First-principles data

formula; system; theory; remark; result
amorphous indium gallium oxide with an atomic In:Ga ratio of 3:1; "O atom (bonded to 2 In and 2 Ga; 3.26 Å from the defect) at an O vacancy (charge 0; the missing O was bonded to 2 In and 1 Ga; nearest metals In at 1.6 Å, Ga at 1.6 Å, In at 2.3 Å, In at 3.2 Å and Ga at 3.5 Å)"; HSE06 on r²SCAN geometries; "such values missed their lab check; a learned potential made the glass"; ¹⁷O quadrupole coupling C_Q (eQV_zz/h) 2.83 MHz
a-In–Ga–Zn–O with cation ratio In:Ga:Zn = 2:1:3; "O atom (bonded to 2 In and 1 Zn; 1.63 Å from the defect) at interstitial H (charge -1; as a hydroxyl; nearest metals Ga at 2.3 Å, In at 2.7 Å, Zn at 2.7 Å, In at 2.9 Å and In at 3.0 Å)"; LAK on r²SCAN geometries; "such values missed their lab check; a learned potential made the glass; the structure isn't a minimum in HSE06; it may ionize in a larger cell; metals trap two of the electrons, and in HSE06 such forms are almost never as stable as charge +1"; ¹⁷O quadrupole coupling C_Q (eQV_zz/h) 3.14 MHz
a-In–Ga–Zn–O with cation ratio In:Ga:Zn = 1:1:2; "O atom (bonded to 2 In and 2 Zn; 3.61 Å from the defect) at interstitial H (charge -1; as a hydroxyl; nearest metals Zn at 2.4 Å, Zn at 2.4 Å, Zn at 2.5 Å, Zn at 2.8 Å and In at 2.9 Å)"; r2SCAN meta-GGA; "such values missed their lab check; a learned potential made the glass; it may ionize in a larger cell; metals trap two of the electrons, and in HSE06 such forms are almost never as stable as charge +1; includes a lasting rearrangement of the glass"; "¹⁷O quadrupole coupling C_Q (eQV_zz/h) -2.54 MHz; electric-field-gradient (EFG) asymmetry η 0.60"
amorphous gallium zinc oxide with an atomic Ga:Zn ratio of 5:1; "O atom (bonded to 3 Ga and 1 Zn; 2.90 Å from the defect) at an O vacancy (charge 0; the missing O was bonded to 3 Ga and 1 Zn; nearest metals Ga at 1.4 Å, Ga at 1.8 Å, Zn at 2.6 Å, Ga at 2.8 Å and Ga at 3.5 Å)"; HSE06 on r²SCAN geometries; "such values missed their lab check; a learned potential made the glass; includes a lasting rearrangement of the glass"; ¹⁷O quadrupole coupling C_Q (eQV_zz/h) 2.93 MHz
amorphous In-Ga-Zn oxide (In:Ga:Zn = 1:3:6); "O atom (bonded to 1 Ga and 3 Zn; 3.49 Å from the defect) at interstitial H (charge -1; as a hydroxyl; nearest metals Zn at 2.5 Å, Ga at 2.5 Å, Zn at 2.5 Å, Ga at 2.7 Å and Zn at 3.0 Å)"; LAK on r²SCAN geometries; "such values missed their lab check; a learned potential made the glass; metals trap two of the electrons, and in HSE06 such forms are almost never as stable as charge +1; includes a lasting rearrangement of the glass"; ¹⁷O quadrupole coupling C_Q (eQV_zz/h) 3.31 MHz
amorphous indium gallium oxide with an atomic In:Ga ratio of 1:5; O atom (bonded to 3 Ga at 1.82 to 1.94 Å), defect-free, quenched sample 4; r²SCAN with semicore states; "such values missed their lab check; a learned potential made the glass"; ¹⁷O quadrupole coupling C_Q (eQV_zz/h) 4.27 MHz
amorphous indium gallium oxide with an atomic In:Ga ratio of 2:1; O atom (bonded to 3 In at 2.03 to 2.13 Å), defect-free, quenched sample 8; r²SCAN with semicore states; "such values missed their lab check; a learned potential made the glass"; ¹⁷O quadrupole coupling C_Q (eQV_zz/h) 4.82 MHz
amorphous gallium zinc oxide with an atomic Ga:Zn ratio of 1:5; O atom (bonded to 2 Ga and 1 Zn at 1.86 to 2.06 Å), defect-free, quenched sample 7; LAK on r²SCAN geometries; "such values missed their lab check; a learned potential made the glass"; ¹⁷O quadrupole coupling C_Q (eQV_zz/h) 4.36 MHz
amorphous InGaZnO4 quenched at 3 K/ps; "O atom (bonded to 1 In, 1 Ga and 2 Zn; 2.91 Å from the defect) at an O vacancy (charge +2; the missing O was bonded to 2 In, 1 Ga and 1 Zn; nearest metals Zn at 2.3 Å, Ga at 2.3 Å, In at 2.4 Å, In at 2.4 Å and Zn at 3.7 Å)"; LAK on r²SCAN geometries; "such values missed their lab check; a learned potential made the glass"; ¹⁷O quadrupole coupling C_Q (eQV_zz/h) -2.39 MHz
amorphous indium zinc oxide with an atomic In:Zn ratio of 5:1; "O atom (bonded to 4 In; to 3 In without the defect; 2.79 Å from the defect) at interstitial H (charge -1; as H on metal; nearest metals In at 1.9 Å, In at 2.0 Å, Zn at 2.7 Å, In at 3.2 Å and In at 3.4 Å)"; r2SCAN meta-GGA; "such values missed their lab check; a learned potential made the glass; usually not the lowest form at this charge"; "¹⁷O quadrupole coupling C_Q (eQV_zz/h) -3.23 MHz; electric-field-gradient (EFG) asymmetry η 0.76"
amorphous indium zinc oxide with an atomic In:Zn ratio of 1:1; "O atom (bonded to 3 In and 1 Zn; 3.00 Å from the defect) at an O vacancy (charge 0; the missing O was bonded to 2 In and 2 Zn; nearest metals Zn at 1.7 Å, In at 1.8 Å, In at 2.1 Å, Zn at 2.3 Å and Zn at 3.0 Å)"; LAK on r²SCAN geometries; "such values missed their lab check; a learned potential made the glass"; ¹⁷O quadrupole coupling C_Q (eQV_zz/h) -1.51 MHz
amorphous In-Ga-Zn oxide (In:Ga:Zn = 4:1:1); "O atom (bonded to 2 In and 1 Ga; 2.87 Å from the defect) at interstitial H (charge +1; as a hydroxyl; nearest metals In at 2.5 Å, In at 2.5 Å, In at 2.8 Å, In at 3.0 Å and In at 3.3 Å)"; r2SCAN meta-GGA; "such values missed their lab check; a learned potential made the glass"; "¹⁷O quadrupole coupling C_Q (eQV_zz/h) 4.32 MHz; electric-field-gradient (EFG) asymmetry η 0.83"
amorphous indium zinc oxide with an atomic In:Zn ratio of 1:2; "O atom (neighbours Zn at 1.95 Å (which has 4 O), Zn at 1.99 Å (3 O), In at 2.11 Å (5 O), In at 2.34 Å (6 O); 2.7 Å from the defect) at an O vacancy holding two H (charge 0; as two H on metals; the missing O was bonded to 1 In and 3 Zn; nearest metals Zn at 1.9 Å, Zn at 2.0 Å, In at 2.1 Å, Zn at 2.7 Å and Zn at 2.9 Å)"; HSE06 on r²SCAN geometries; "such values missed their lab check; a learned potential made the glass"; "¹⁷O quadrupole coupling C_Q (eQV_zz/h) 1.64 MHz; electric-field-gradient (EFG) asymmetry η 0.25"
amorphous In-Zn oxide (In:Zn = 1:3); "O atom (bonded to 1 In and 3 Zn; 2.99 Å from the defect) at an O vacancy (charge +2; the missing O was bonded to 2 In and 1 Zn; nearest metals In at 2.4 Å, In at 2.4 Å, Zn at 2.7 Å, Zn at 3.0 Å and Zn at 3.4 Å)"; r2SCAN meta-GGA; "such values missed their lab check; a learned potential made the glass"; "¹⁷O quadrupole coupling C_Q (eQV_zz/h) 2.35 MHz; electric-field-gradient (EFG) asymmetry η 0.47"
amorphous indium zinc oxide with an atomic In:Zn ratio of 2:1; O atom (bonded to 2 In and 1 Zn at 2.01 to 2.10 Å), defect-free, quenched sample 4; r²SCAN with semicore states; "such values missed their lab check; a learned potential made the glass"; ¹⁷O quadrupole coupling C_Q (eQV_zz/h) 5.15 MHz
a-In–Ga–Zn–O with cation ratio In:Ga:Zn = 1:4:1; "O atom (bonded to 3 Ga; 2.62 Å from the defect) at an O vacancy holding one H (charge -1; as H on metal; the missing O was bonded to 1 In, 2 Ga and 1 Zn; nearest metals Ga at 1.7 Å, Zn at 2.1 Å, In at 2.3 Å, Ga at 2.6 Å and Ga at 3.4 Å)"; HSE06 on r²SCAN geometries; "such values missed their lab check; a learned potential made the glass; metals trap two of the electrons, and in HSE06 such forms are almost never as stable as charge +1; includes a lasting rearrangement of the glass"; ¹⁷O quadrupole coupling C_Q (eQV_zz/h) 4.98 MHz
amorphous gallium zinc oxide with an atomic Ga:Zn ratio of 1:2; "O atom (bonded to 2 Ga and 2 Zn; 3.63 Å from the defect) at an O vacancy holding one H (charge -1; as H on metal; the missing O was bonded to 1 Ga and 2 Zn; nearest metals Zn at 1.5 Å, Ga at 1.6 Å, Zn at 1.9 Å, Ga at 3.2 Å and Zn at 3.2 Å)"; LAK on r²SCAN geometries; "such values missed their lab check; a learned potential made the glass; metals trap two of the electrons, and in HSE06 such forms are almost never as stable as charge +1; the sign means little, as η is near 1"; ¹⁷O quadrupole coupling C_Q (eQV_zz/h) -1.71 MHz
amorphous gallium zinc oxide with an atomic Ga:Zn ratio of 1:1; "O atom (bonded to 2 Ga and 1 Zn; 2.86 Å from the defect) at an O vacancy holding one H (charge -1; as H on metal; the missing O was bonded to 2 Ga and 1 Zn; nearest metals Ga at 1.2 Å, Ga at 1.8 Å, Zn at 2.1 Å, Ga at 3.4 Å and Ga at 3.7 Å)"; HSE06 on r²SCAN geometries; "such values missed their lab check; a learned potential made the glass; metals trap two of the electrons"; ¹⁷O quadrupole coupling C_Q (eQV_zz/h) 5.30 MHz
a-In–Ga–Zn–O with cation ratio In:Ga:Zn = 2:3:1; "O atom (neighbours Ga at 1.80 Å (which has 4 O), Ga at 1.85 Å (4 O), In at 2.28 Å (5 O); 3.38 Å from the defect) at an O vacancy (charge +2; the missing O was bonded to 1 In and 2 Ga; nearest metals Ga at 2.4 Å, In at 2.5 Å, Ga at 3.4 Å, In at 3.4 Å and Ga at 3.4 Å)"; HSE06 on r²SCAN geometries; "such values missed their lab check; a learned potential made the glass; includes a lasting rearrangement of the glass"; "¹⁷O quadrupole coupling C_Q (eQV_zz/h) 3.62 MHz; electric-field-gradient (EFG) asymmetry η 0.17"
amorphous indium gallium oxide with an atomic In:Ga ratio of 1:2; "O atom (bonded to 3 In and 1 Ga; 3.18 Å from the defect) at an O vacancy holding one H (charge +1; as H on metal; the missing O was bonded to 2 In and 2 Ga; nearest metals Ga at 1.9 Å, In at 2.1 Å, In at 2.3 Å, Ga at 2.5 Å and Ga at 3.7 Å)"; HSE06 on r²SCAN geometries; "such values missed their lab check; a learned potential made the glass; the structure isn't a minimum in HSE06"; ¹⁷O quadrupole coupling C_Q (eQV_zz/h) 3.05 MHz
a-In–Ga–Zn–O with cation ratio In:Ga:Zn = 1:3:2; "O atom (bonded to 1 In, 2 Ga and 1 Zn; 2.81 Å from the defect) at an O vacancy holding one H (charge -1; as H on metal; the missing O was bonded to 2 Ga and 1 Zn; nearest metals Ga at 1.6 Å, Zn at 1.7 Å, Ga at 1.9 Å, Ga at 2.9 Å and Zn at 3.4 Å)"; LAK on r²SCAN geometries; "such values missed their lab check; a learned potential made the glass; it may ionize in a larger cell; metals trap two of the electrons, and in HSE06 such forms are almost never as stable as charge +1"; ¹⁷O quadrupole coupling C_Q (eQV_zz/h) 1.64 MHz
a-In–Ga–Zn–O with cation ratio In:Ga:Zn = 3:1:1; "O atom (bonded to 2 In, 1 Ga and 1 Zn; 3.59 Å from the defect) at an O vacancy holding two H (charge +2; as one H on metal and a hydroxyl; the missing O was bonded to 3 In and 1 Zn; nearest metals In at 2.1 Å, In at 2.2 Å, Zn at 2.7 Å, In at 2.7 Å and Zn at 2.9 Å)"; r2SCAN meta-GGA; "such values missed their lab check; a learned potential made the glass"; "¹⁷O quadrupole coupling C_Q (eQV_zz/h) 2.06 MHz; electric-field-gradient (EFG) asymmetry η 0.78"
amorphous In2O3; "O atom (bonded to 3 In; 3.59 Å from the defect) at an O vacancy holding one H (charge +1; as H on metal; the missing O was bonded to 4 In; nearest metals In at 2.2 Å, In at 2.3 Å, In at 2.3 Å, In at 2.6 Å and In at 3.9 Å)"; r2SCAN meta-GGA; "such values missed their lab check; a learned potential made the glass"; "¹⁷O quadrupole coupling C_Q (eQV_zz/h) 3.92 MHz; electric-field-gradient (EFG) asymmetry η 0.77"
amorphous Ga2O3; "O atom (bonded to 3 Ga; 4.00 Å from the defect) at an O vacancy (charge +2; the missing O was bonded to 3 Ga; nearest metals Ga at 1.7 Å, Ga at 2.1 Å, Ga at 2.8 Å, Ga at 3.1 Å and Ga at 3.6 Å)"; LAK on r²SCAN geometries; "such values missed their lab check; a learned potential made the glass; includes a lasting rearrangement of the glass"; ¹⁷O quadrupole coupling C_Q (eQV_zz/h) 5.38 MHz